Formula & System & Theory & Remark & Result \\
\hline
bilayer of GaSe-type GaInS2 (S-Ga-In-S from the bottom) on SnSe2 in AbC AccA stacking & sites lettered from the bottom, anions in capitals, strained to a common lattice & DFT-LDA & not checked against measurements & interlayer separation measured between the facing planes of atoms 2.980 Å; electrostatic potential difference (vacuum above minus vacuum below) -284.5 mV; interlayer shear mode of rigid layers 14.6 cm⁻¹; interlayer breathing mode of rigid layers 28.6 cm⁻¹ \\
AbC AcB-stacked ZrSSe on ZrSe$_{2}$, with ZrSSe ordered S-Zr-Se from the bottom & sites lettered from the bottom, anions in capitals, strained to a common lattice & r2SCAN+rVV10 & not checked against measurements & interlayer separation measured between the facing planes of atoms 3.115 Å; electrostatic potential difference (vacuum above minus vacuum below) -45.6 mV; interlayer shear mode of rigid layers 13.9 cm⁻¹; interlayer breathing mode of rigid layers 31.8 cm⁻¹; 2D electron density lost by the bottom layer to the top layer -0.54 ×10¹² cm⁻² \\
AbC AbC parallel bilayer of CdI$_{2}$-structured CaBr$_{2}$ & sites lettered from the bottom, anions in capitals & optB86b-vdW & not checked against measurements; sensitive to the choice of valence shells & interlayer separation measured between the facing planes of atoms 3.138 Å \\
bilayer of BiTeBr (Te-Bi-Br from the bottom) in AbC AbC stacking & sites lettered from the bottom, anions in capitals & rev-vdW-DF2 & not checked against measurements; sensitive to the choice of valence shells & interlayer separation measured between the facing planes of atoms 3.034 Å \\